[r²SCAN] AgIn2AsSe2 (Cc, no. 9), (010)-oriented surface: surface energy = 0.45 J/m^2